Within r2SCAN+rVV10, the band of the bend of OH bonded to Si (mixed with the Si-O stretch of OH bonded to Si; the lower in wavenumber of 2 such; one mode per cell) at the reacting site before the step O-H* + O-Hf(C5H5)(NMe2)2* → (O)2Hf(C5H5)(NMe2)* + HNMe2 (earlier: HfCp(NMe2)3 binds at O-H and loses NMe2 as HNMe2) on amorphous SiO2 surface carrying 4.1 × 10¹⁴ OH/cm² (cell area 1.5 nm²) (remark: not checked against measurements; one small patch, and a learned potential made the glass) is found to have an IR band intensity per simulation cell (electric field along the surface normal) of 3.6 km/mol.